First-principles data

Q: What does r2SCAN meta-GGA give for SrLa₃Al₂Ir₂O₁₂ (R3̄, #148)?
A: The maximum local magnetic moment is 0.24 μB, the μ0M is 0.05 T, the unsigned degree of spin polarisation at EF is 83 % and the energy advantage of parallel spin alignment over the best alternative arrangement is 8 meV per magnetic atom.

Q: What does r2SCAN meta-GGA give for CaCoPt₄AuSn (Pmmn, #59)?
A: The maximum local magnetic moment is 2.10 μB, the μ0M is 0.00 T, the unsigned degree of spin polarisation at EF is 0.00 % and the energy advantage of parallel spin alignment over the best alternative arrangement is -36 meV per magnetic atom.

Q: What does r2SCAN meta-GGA give for CuMnS₂ (I4̄2d, #122)?
A: The maximum local magnetic moment is 3.89 μB, the μ0M is 0.62 T, the unsigned degree of spin polarisation at EF is 100 % and the energy advantage of parallel spin alignment over the best alternative arrangement is 74 meV per magnetic atom.

Q: What does r2SCAN meta-GGA give for MnCoGe₂ (P2₁, #4)?
A: The maximum local magnetic moment is 2.74 μB, the μ0M is 0.00 T, the unsigned degree of spin polarisation at EF is 0.00 % and the energy advantage of parallel spin alignment over the best alternative arrangement is -17 meV per magnetic atom.